Computed values

Formula  Space group  Functional  Result
EuMn2As2  P-3m1  r²SCAN  modulus of the manganese nuclear quadrupole coupling e²Qq/h 11.6 MHz; frequency of the uppermost Mn NQR line 3.48 MHz; principal EFG component V_zz at the As site -1.27 ×10²¹ V/m²; As-site field-gradient asymmetry parameter 0.00; modulus of the arsenic nuclear quadrupole coupling e²Qq/h 9.54 MHz; frequency of the uppermost As NQR line 4.77 MHz
C16H15N3O  P-1, No. 2  r2SCAN+rVV10  energy above hull (E_hull) 170 meV per atom; energy of cohesion 5.10 eV atom⁻¹; D_calc 1.36 g cm⁻³
CsAs4F13  I-4, No. 82  r²SCAN  electron density-of-states effective mass 3.8 mₑ; conduction band effective density of states N_c at 300 K 1.9e+20 cm^-3; energy offset of the second conduction band from the first 0.43 eV; hole effective mass m_h* 8.1 mₑ; DOS effective mass m*_DOS (holes) 7.3 mₑ; effective density of states in the valence band at 300 K 5e+20 cm^-3
LiPbMoF6  P-31c, No. 163  r2SCAN+U  ΔE_f -2.81 eV atom⁻¹
A15 Mo3Pt  -  r²SCAN  density of states at the Fermi level with spin-orbit coupling 0.96 per eV per atom
MnTiSe3  P21/m, No. 11  r2SCAN+rVV10  average QTAIM charge of Mn 1.17 e; average QTAIM charge of Ti 1.70 e; average QTAIM charge of Se -0.95 e
Ti2AuZn  Pmmm, No. 47  r²SCAN  plasma energy ħω_p 4.21 eV; √⟨v_F²⟩ 4.14 ×10⁵ m/s; product of resistivity and mean free path 12.4 ×10⁻¹⁶ Ω m²; lowest Drude plasma frequency 3.43 eV; maximum plasma frequency 4.62 eV; product of resistivity and electron mean free path along the most favourable axis 10.6 ×10⁻¹⁶ Ω m²
AgCu3Mn4O12  Im-3, No. 204  r2SCAN+U  magnetic moment 0.08 μB per atom
Fe2Rh4ZnGa  P4/mmm  r²SCAN  interband part of Im ε(ω) at a photon energy of 0.5 eV 6.6; interband part of Im ε(ω) at a photon energy of 0.75 eV 11; interband part of Im ε(ω) at a photon energy of 1 eV 16; interband part of Im ε(ω) at a photon energy of 1.25 eV 24; interband part of Im ε(ω) at a photon energy of 1.5 eV 34; interband part of Im ε(ω) at a photon energy of 2 eV 32
PbBiNpO6  P42nm  r²SCAN  V/N 17.3 A^3/atom
Rb4HCl2F  P2/m, No. 10  r2SCAN+rVV10  b-axis hole effective mass 3.4 mₑ; hole mass 5° off [10−1] 16 mₑ
ScRh3B2  P6/mmm, No. 191  r²SCAN  ΔE_f -0.71 eV atom⁻¹
TiPd6Al2  C2/m, No. 12  r²SCAN  shortest Ti–Pd distance 2.50 Å; shortest Pd–Al distance 2.56 Å
RaGa2As2O7  R32, No. 155  r²SCAN  calculated smallest direct gap including spin–orbit coupling (SOC) 4.70 eV
YPd4Ga2Al  R-3m, No. 166  r²SCAN  ΔE_f -0.81 eV atom⁻¹
SrMg6In6  Immm, No. 71  r²SCAN  V/N 24.6 A^3/atom
KGdZnTe3  Cmcm, No. 63  r2SCAN+rVV10  magnetic moment 0.00 μB per atom
Rb2Er2ZrS6  C2/m  r2SCAN+rVV10 shifted to the HSE06 gap  static index of refraction (electronic only) 2.23; high-frequency dielectric constant 4.98; RI at 589 nm 2.37; birefringence Δn at long wavelengths 0.162; birefringence at 589 nm 0.222; constringence 11
GeSeF  C2/m, No. 12  HSE06  calculated E_g^dir 2.94 eV; calculated band gap including spin-orbit coupling 2.45 eV
Ca3Au2Ga  P4/mmm, No. 123  r²SCAN  interband part of Im ε(ω) at a photon energy of 3 eV 6.2; interband part of Im ε(ω) at a photon energy of 5 eV 5.1
La2AuSn2  C2/m  r²SCAN  magnetic moment 0.17 μB per atom
CaPtSn3  I4mm, No. 107  r²SCAN  Ca 3d partial density of states at the Fermi level per eV per Ca atom 0.15; Pt 5d partial density of states at the Fermi level per eV per Pt atom 0.17; Sn 5s partial density of states at the Fermi level per eV per Sn atom 0.047; Sn 5p partial density of states at the Fermi level per eV per Sn atom 0.28
MgAg2Zn9  R-3m, No. 166  r²SCAN  minimum Zn–Zn interatomic distance 2.49 Å; shortest Ag–Zn distance 2.90 Å; shortest Mg–Zn distance 2.91 Å
HfMnAl5  P4/mmm, No. 123  r²SCAN  density of states at the Fermi level with spin-orbit coupling 0.27 per eV per atom; atomization energy per atom with SOC 4.18 eV atom⁻¹